First-principles data

Compound & Space group & Case & Theory & Computed direct gap E$_g$,dir [eV] \\
\hline
ordered Sn$_{0.5}$Si$_{0.5}$C & P3m1, no. 156 & same cell size and shape as PbSiC$_2$ & HSE06@PBE & 2.432 \\
Al$_5$Sb$_4$Bi & I-4m2, no. 119 & - & DFT (PBE) & 0.862 \\